First-principles data

compound & symmetry & system & theory & remark & ΔE$_f$ [eV] \\
\hline
NaMgIrH$_6$ & F$\bar{4}$3m, #216 & neutral H-site vacancy ($\mathrm{V_{H}}$), 36-atom cell, from the pure elements & HSE06 & doubtful: it includes the strain energy of another functional's geometry & 1.54 \\
CsScCdCl$_6$ & P312, #149 & neutral Cd interstitial ($\mathrm{Cd_{i}}$), 27-atom cell, from the pure elements & HSE06 & - & 1.23 \\
Mg$_2$RuPt$_9$ & P4/mmm, #123 & neutral interstitial B ($\mathrm{B_{i}}$), 24-atom cell, from the pure elements & HSE06 & doubtful: it includes the strain energy of another functional's geometry & -0.11 \\
Hf$_3$ZrNb$_2$N$_6$ & P$\bar{6}$m2, #187 & neutral Hf-site vacancy ($\mathrm{V_{Hf}}$) (site 1 of 2), 48-atom cell, from the pure elements & SevenNet-l3i5 (machine-learned potential) & - & 3.29 \\